{"formula": "4H-silicon carbide", "case": "Nb_Si, 4H polytype, charge -1, spin 1, on the quasi-cubic site of Si, about C3v symmetry, nucleus: C with 4 Si at 1.88 Å, 4.24 Å from the atom with the most spin, mean of 6 alike", "xc": "HSE06", "principal ¹³C hyperfine value (smallest in size) [MHz]": 4.02, "principal ¹³C hyperfine value (middle in size) [MHz]": 4.23, "principal ¹³C hyperfine value (largest in size) [MHz]": 5.40, "core-polarization part of the isotropic ¹³C hyperfine coupling [MHz]": -0.21}